Relaxed structures from a DFT study of these cases:
- solid C6H18Cl2NSbSi2 (SMILES C[Si](C)(C)[N]([Sb]([Cl])[Cl])[Si](C)(C)C); molecular crystal
- gaseous C6H18Cl2NSbSi2 (SMILES C[Si](C)(C)[N]([Sb]([Cl])[Cl])[Si](C)(C)C)

They can include metastable forms, forms that only their symmetry keeps from distorting, and reference structures, such as a clean host or a free molecule. Many lattices were held, and may come from another functional.

The crystal (C6H18Cl2NSbSi2), relaxed in rev-vdW-DF2 with the lattice free:
{"group": "P3_2", "cell": {"a": 23.625, "c": 6.413}, "sites": [["C", "3a", 0.0169, 0.2573, 0.9665], ["C", "3a", 0.0243, 0.7924, 0.0955], ["C", "3a", 0.041, 0.7558, 0.5443], ["C", "3a", 0.0426, 0.5688, 0.5161], ["C", "3a", 0.0548, 0.4232, 0.6841], ["C", "3a", 0.0681, 0.6407, 0.9448], ["C", "3a", 0.0913, 0.2927, 0.3933], ["C", "3a", 0.1059, 0.4509, 0.1335], ["C", "3a", 0.1546, 0.8136, 0.2429], ["C", "3a", 0.1725, 0.6872, 0.6066], ["C", "3a", 0.1795, 0.0212, 0.6547], ["C", "3a", 0.3304, 0.1945, 0.5665], ["C", "3a", 0.3799, 0.148, 0.0629], ["C", "3a", 0.3939, 0.3033, 0.8885], ["C", "3a", 0.3952, 0.0936, 0.6409], ["C", "3a", 0.4424, 0.3261, 0.4361], ["C", "3a", 0.4774, 0.0052, 0.3365], ["C", "3a", 0.5061, 0.1529, 0.9579], ["Cl", "3a", 0.0239, 0.9374, 0.0468], ["Cl", "3a", 0.1685, 0.1061, 0.1502], ["Cl", "3a", 0.237, 0.508, 0.7611], ["Cl", "3a", 0.2442, 0.5989, 0.223], ["Cl", "3a", 0.5743, 0.3975, 0.8011], ["Cl", "3a", 0.5777, 0.3133, 0.336], ["H", "3a", 0, 0.5002, 0.1461], ["H", "3a", 0.0152, 0.7442, 0.042], ["H", "3a", 0.0187, 0.3727, 0.7307], ["H", "3a", 0.0225, 0.6007, 0.009], ["H", "3a", 0.0258, 0.6008, 0.4482], ["H", "3a", 0.0281, 0.7065, 0.4898], ["H", "3a", 0.0337, 0.4373, 0.5547], ["H", "3a", 0.0468, 0.8271, 0.9655], ["H", "3a", 0.0558, 0.3, 0.8846], ["H", "3a", 0.0573, 0.3078, 0.4557], ["H", "3a", 0.0582, 0.6789, 0.8867], ["H", "3a", 0.0677, 0.5576, 0.3917], ["H", "3a", 0.0682, 0.4003, 0.1718], ["H", "3a", 0.075, 0.7686, 0.6768], ["H", "3a", 0.0986, 0.4233, 0.6255], ["H", "3a", 0.1039, 0.6617, 0.0732], ["H", "3a", 0.104, 0.2702, 0.5223], ["H", "3a", 0.1152, 0.4809, 0.2745], ["H", "3a", 0.136, 0.3371, 0.3436], ["H", "3a", 0.138, 0.7622, 0.2022], ["H", "3a", 0.1433, 0.0058, 0.7819], ["H", "3a", 0.151, 0.7152, 0.5389], ["H", "3a", 0.1512, 0.451, 0.0943], ["H", "3a", 0.1571, 0.335, 0.7694], ["H", "3a", 0.1722, 0.3644, 0.0306], ["H", "3a", 0.1734, 0.0552, 0.5523], ["H", "3a", 0.1955, 0.6754, 0.4767], ["H", "3a", 0.2112, 0.7205, 0.7142], ["H", "3a", 0.2117, 0.1884, 0.796], ["H", "3a", 0.2262, 0.0086, 0.1853], ["H", "3a", 0.228, 0.0498, 0.7288], ["H", "3a", 0.2461, 0.2422, 0.2677], ["H", "3a", 0.2893, 0.0184, 0.3597], ["H", "3a", 0.2997, 0.2142, 0.5091], ["H", "3a", 0.303, 0.16, 0.6927], ["H", "3a", 0.3361, 0.167, 0.4375], ["H", "3a", 0.3364, 0.1509, 0.0185], ["H", "3a", 0.3472, 0.0868, 0.5974], ["H", "3a", 0.3606, 0.3214, 0.8439], ["H", "3a", 0.3627, 0.0996, 0.1341], ["H", "3a", 0.3704, 0.2677, 0.0156], ["H", "3a", 0.3879, 0.0467, 0.7012], ["H", "3a", 0.4042, 0.3383, 0.3965], ["H", "3a", 0.4068, 0.1853, 0.1835], ["H", "3a", 0.4252, 0.106, 0.4984], ["H", "3a", 0.4393, 0.3449, 0.9494], ["H", "3a", 0.4523, 0.3058, 0.2955], ["H", "3a", 0.4591, 0.0388, 0.3732], ["H", "3a", 0.477, 0.4759, 0.2299], ["H", "3a", 0.4838, 0.1039, 0.0307], ["H", "3a", 0.4873, 0.3717, 0.4758], ["H", "3a", 0.5135, 0.484, 0.5518], ["H", "3a", 0.5322, 0.1886, 0.0831], ["H", "3a", 0.5425, 0.1554, 0.8452], ["N", "3a", 0.1006, 0.8959, 0.4183], ["N", "3a", 0.1303, 0.5613, 0.8381], ["N", "3a", 0.4655, 0.2378, 0.7258], ["Sb", "3a", 0.0392, 0.9327, 0.4252], ["Sb", "3a", 0.2293, 0.6043, 0.8459], ["Sb", "3a", 0.5644, 0.2924, 0.713], ["Si", "3a", 0.0494, 0.229, 0.1856], ["Si", "3a", 0.0741, 0.4794, 0.9135], ["Si", "3a", 0.0798, 0.8167, 0.3271], ["Si", "3a", 0.1028, 0.6128, 0.7312], ["Si", "3a", 0.4104, 0.2656, 0.6556], ["Si", "3a", 0.4368, 0.1597, 0.8417]]}

A free molecule (6 C, 2 Cl, 18 H, 1 N, 1 Sb and 2 Si atoms), relaxed in rev-vdW-DF2:
30
pbc="F F F"
H 0.661 -2.367 -2.807
H -0.744 -3.257 -2.21
H 0.768 -3.3 -1.288
H -0.981 -2.516 1.134
H -2.408 -2.526 0.068
H -2.083 -1.12 1.102
H -2.241 0.58 -1.647
H -1.052 0.236 -2.924
H -2.385 -0.904 -2.614
H -1.355 2.346 -0.3
H -1.421 2.595 1.457
H -2.098 1.115 0.756
H 2.696 2.242 0.907
H 1.387 3.261 1.548
H 1.556 3.029 -0.211
H -0.185 -0.468 2.766
H 0.348 1.108 3.399
H 1.551 -0.071 2.819
Cl 3.879 -0.31 0.976
Cl 3.171 1.33 -2.137
N 0.734 -0.174 -0.303
Sb 2.573 -0.7 -1
C 0.117 -2.646 -1.89
C -1.606 -1.889 0.478
C -1.666 -0.221 -2.131
C -1.272 1.835 0.672
C 1.645 2.528 0.764
C 0.549 0.342 2.632
Si -0.584 -1.177 -0.93
Si 0.445 1.097 0.915
